DFT results

crystal  space group  system  method  remark  result  lab value
α-As2Te3  C2/m  substitutional gallium impurity at the tellurium site (site 1 of 3), 1 in 18  mBEEF  doubtful: it includes the strain energy of another functional's geometry  ΔE_sub 1.17 eV  -
In2PSb  Pm  neutral phosphorus vacancy (site 1 of 3), 24-atom cell, from the pure elements  r²SCAN  -  E_form 2.24 eV  -
InAgSe2O8  C2/m  -  HSE06  -  average electron effective mass 0.42 mₑ  -
ZnMn3C2  P6_3/mmc  neutral manganese vacancy (3-fold site), 48-atom cell, from the pure elements  r²SCAN  doubtful  E_form 2.76 eV  -
CuPd2Pt3  P-3m1  (10-10) face, 7.1 Å film  r²SCAN  -  vacuum work function 5.27 eV  -
Mo2Ta2S5Se3  P3m1  substitutional scandium impurity at the tantalum site (next to 3 S and 3 Se), 1 in 6  HSE06+D3(BJ)  -  DOS near EF (about ±0.4 eV) 0.260 states/eV per atom  -
Sn4GeTe5  C2/m  neutral tin-on-tellurium antisite defect (site 3 of 3), 30-atom cell, from the pure elements  optB88-vdW  doubtful  E_form 1.33 eV  -
SnBiSbTe4  -  neutral Sn-on-Sb antisite in a sheet, 28-atom cell  r²SCAN  -  thickness d from the bottommost to the topmost atom 11.19 Å; average displacement of first-nearest-neighbor atoms away from the defect site 0.009 Å; maximum change in position of a host atom 0.040 Å  -
AlGa2Mn3  Cmmm  -  HSE06  -  net spin moment 1.75 μB per atom  -
SnGe13  P1  substitutional antimony impurity at the germanium site (site 12 of 13), 1 in 26  r²SCAN  -  a-axis lattice constant 4.111 Å; b lattice parameter 9.150 Å; cell length c 10.02 Å; ⟨d⟩ from the doped site to its 4 NNs 2.661 Å; ΔV_atom/V_atom 2.759 %  -
Co2Pt2SiGe  P4mm  substitutional nickel impurity at the cobalt site, 25% Ni  TASK  -  DOS near EF (about ±0.4 eV) 0.639 states/eV per atom; spin polarization near the Fermi level -17.86 %  -
Co6Fe5Si  Immm  -  r²SCAN  -  net spin moment 2.10 μB per atom  -
SnCdAg2S4  Pmn2_1  substitutional lead impurity at the silver site, 1 in 8  HSE06  -  computed max. energy gap near EF 1.451 eV; computed electronic gap between occupied and empty levels 0.000 eV  -
Al3N2As  P63mc  Zn substituting for Al (next to 4 N), 1 in 24  r²SCAN+SOC  -  DOS near EF (about ±0.4 eV) 0.071 states/eV per atom  -
SnInNi6  P-6m2  neutral nickel vacancy (site 2 of 2), 24-atom cell, from the pure elements  LDA  doubtful: it includes the strain energy of another functional's geometry  E_form 1.24 eV  -
Mo2NiAl9  P1  neutral N interstitial, 36-atom cell, from the pure elements  PBEsol  -  E_form -0.25 eV  -
Mo2NbSe6  Cm  2D sheet, 2 layers  r²SCAN+D3(BJ)  -  computed energy gap 0.00 eV  -
FeCo4Ni  P3m1  (11-20) surface, 4.9 Å film  r²SCAN  doubtful: the cells may differ in a second way, such as a distortion that only some of them made, so their differences needn't come from the stated change  average nearest-neighbor distance 2.369 Å; distance between the top and bottom atomic planes of the slab 3.895 Å  -
Ag3PdSc3O8  C2/m  neutral oxygen vacancy (next to 1 Ag, 1 Pd and 2 Sc), 30-atom cell  GW (G0W0 from r²SCAN)  -  computed max. energy gap near EF 2.097 eV; computed electronic gap between occupied and empty levels 2.097 eV  -
RbAuCdS2  Pcca  (001) surface, 13.9 Å film  vdW-DF3-opt1  -  electron affinity 3.37 eV  -
Hf3SSe2Te3  -  sheet  LDA  -  vacuum work function 5.02 eV  -
CuAu5Ca6  Cmmm  neutral native copper interstitial, 36-atom cell, from the pure elements  HSE06  doubtful: it includes the strain energy of another functional's geometry  E_form 1.22 eV  -
GaTlO2  Ima2  neutral thallium vacancy, 32-atom cell  SOGGA  -  computed max. energy gap near EF 2.237 eV; computed electronic gap between occupied and empty levels 0.000 eV  -
Nb5Se4  I4/m  substitutional silver impurity at the niobium site (7-fold site), 1 in 15  HSE06  -  DOS near EF (about ±0.4 eV) 0.354 states/eV per atom  -
GaAlNa2P2H2  Cm  -  r²SCAN  -  average electron effective mass 0.41 mₑ  -
MnTiO4  P2/c  (001) face, 4.9 Å film  PBEsol  not the ground state  electron affinity 5.79 eV  -
tetragonal WO3  P4/nmm  -  HSE06  -  computed max. energy gap near EF 1.689 eV; computed electronic gap between occupied and empty levels 1.689 eV  WO3 (monoclinic): band gap = 2.6 eV (approximate value)
ZrYGe  -  (100)-cut slab, about 8 Å thick (on the ordered crystal's own axes), with La for the outermost Y  WC  -  DOS near EF (about ±0.2 eV) 0.991 states/eV per atom  -
Ni5CoRh4  C2/m  (100) face, 19.1 Å film  r²SCAN  -  average nearest-neighbor distance 2.504 Å; distance between the top and bottom atomic planes of the slab 17.87 Å; minimum atomic pair distance r_min 2.387 Å  -
Cd5Pb3Sn2Se4Te6  C2  -  HSE06  doubtful: it includes the strain energy of another functional's geometry  Pb4SnSe2Te3–Cd4SnSe2Te3 mixing energy (Imm2 endmembers as reference) 16.09 meV per atom  -
GaHg2CsSe4  -  (001)-cut slab, about 9 Å thick (on the ordered crystal's own axes), with Cu for the outermost Hg  HISS  -  ionisation energy 6.12 eV  -
PtHf2S3Se3  Cm  2D sheet, 2 layers  optB88-vdW  -  hole eff. mass (directional harmonic avg.) 0.269 mₑ  -